With rev-vdW-DF2 on r2SCAN+rVV10 geometries, we obtain for a lone tantalum (Ta) atom on free-standing pristine monolayer 1H-MoS2, lattice stretched 2% in both in-plane directions (remark: not checked against measurements; a lower state that displaces an atom of the sheet isn't counted) an energy barrier for passing through the monolayer from its lowest-energy site of 1.73 eV.
Calculations on single Pd atom on freestanding 1H-MoSe2 monolayer with two adjacent Se column vacancies (four Se atoms missing) with HSE06+rVV10 on r2SCAN+rVV10 geometries (remark: not checked against measurements; leaving the opening costs more) yield an energy barrier for passing through the monolayer from its lowest-energy site of 0.14 eV.
Calculations on single Y atom on unsupported 1H-phase MoTe2 monolayer with one Mo atom removed with r2SCAN+rVV10 (remark: not checked against measurements; leaving the opening costs more) yield an energy barrier for passing through the monolayer from its lowest-energy site of 4.64 eV.
Calculations on one Ru atom on free-standing graphene with a 21.8° tilt boundary of pentagons and heptagons with HSE06+rVV10 on r2SCAN+rVV10 geometries (remark: not checked against measurements) yield an energy barrier for passing through the monolayer from its lowest-energy site of 5.63 eV.
With HSE06+rVV10 on r2SCAN+rVV10 geometries, we obtain for a lone titanium (Ti) atom on free-standing pristine monolayer 1H-WSe2, lattice stretched 4% in both in-plane directions (remark: not checked against measurements; may not be converged; assumes that the spin changes freely; at its deepest site the atom has taken the place of one W, which it pushed off) an energy barrier for passing through the monolayer from its lowest-energy site of 2.60 eV.
With rev-vdW-DF2 on r2SCAN+rVV10 geometries, we obtain for one V atom on free-standing monolayer 1H-MoSe2 with one Mo vacancy (remark: not checked against measurements; leaving the opening costs more) an energy barrier for passing through the monolayer from its lowest-energy site of 6.05 eV.
Calculations on single Mo atom on freestanding 1T-PtS2 monolayer with two S vacancies at nearest sites on opposite faces with rev-vdW-DF2 on r2SCAN+rVV10 geometries (remark: not checked against measurements; the empty opening is metastable; assumes that the spin changes freely; leaving the opening costs more; at its deepest site the atom has taken the place of one Pt, which it pushed off; a lower state that displaces an atom of the sheet isn't counted) yield an energy barrier for passing through the monolayer from its lowest-energy site of 1.17 eV.
With rev-vdW-DF2 on r2SCAN+rVV10 geometries, we obtain for GaS monolayer, free-standing, with one top-side S point vacancy and one Sb atom (remark: not checked against measurements; may not be converged) an energy barrier for passing through the monolayer from its lowest-energy site of 3.53 eV.
Calculations on one Ti atom on free-standing monolayer 1H-MoSe2 with a vacancy of one Mo and all its six Se neighbours with rev-vdW-DF2 on r2SCAN+rVV10 geometries (remark: not checked against measurements; may not be converged; the empty opening is metastable; leaving the opening costs more) yield an energy barrier for passing through the monolayer from its lowest-energy site of 0.80 eV.
Calculations on one Cd atom on free-standing pristine monolayer 1T-SnS2 with rev-vdW-DF2 on r2SCAN+rVV10 geometries (remark: not checked against measurements; a lower state that displaces an atom of the sheet isn't counted) yield an energy barrier for passing through the monolayer from its lowest-energy site of 1.92 eV.
Calculations on single W atom on freestanding 1H-MoS2 monolayer with two adjacent S column vacancies (four S atoms missing) with r2SCAN+rVV10 (remark: not checked against measurements; leaving the opening costs more; at its deepest site the atom has taken the place of one Mo, which it pushed off) yield an energy barrier for passing through the monolayer from its lowest-energy site of 2.09 eV.
With RPBE on r2SCAN+rVV10 geometries, we obtain for one Zr atom on free-standing monolayer InSe with one Se vacancy in the upper face (remark: not checked against measurements; leaving the opening costs more) an energy barrier for passing through the monolayer from its lowest-energy site of 1.65 eV.
Calculations on one Hf atom on free-standing monolayer GaS with one S vacancy in the upper face with RPBE on r2SCAN+rVV10 geometries (remark: not checked against measurements; assumes that the spin changes freely; leaving the opening costs more; a lower state that displaces an atom of the sheet isn't counted) yield an energy barrier for passing through the monolayer from its lowest-energy site of 2.63 eV.